Calculated properties

| Crystal | Symmetry | System | Theory | Near-Fermi-level density of states (DOS, window half-width ≈ 0.4 eV) [states/eV per atom] |
|---|---|---|---|---|
| orthorhombic Sc2Ir5B4 | Fmmm | - | DFT (r2SCAN) | 0.294 |
| α-UB2C | - | - | DFT (PBEsol) | 0.992 |
| tetragonal Hf2MoPt | P4/mmm | neutral antisite Pt on the Hf sublattice (Pt_Hf), 32-site supercell | DFT (r2SCAN) | 0.670 |
| monoclinic In3B2P2As3 | Cm | Si dopant on a P site (Si_P) (3-fold site), site fraction 1/6 | DFT-LDA | 0.123 |
| monoclinic TiSTe | P2/m | Se dopant on a Te site (Se_Te), site fraction 1/8 | HSE06+D3(BJ) | 0.205 |
| orthorhombic NbMoSn2S8 | Pmm2 | Sb dopant on a Sn site (Sb_Sn) (site 2 of 2), site fraction 1/4 | r2SCAN+rVV10 | 0.328 |
| monoclinic In5Ga2As2Sb5 | Cm | - | r2SCAN+SOC | 0.038 |
| monoclinic Nb6C5 | C2/m | Cd dopant on a Nb site (Cd_Nb) (site 2 of 2), site fraction 1/18 | r2SCAN+SOC | 0.301 |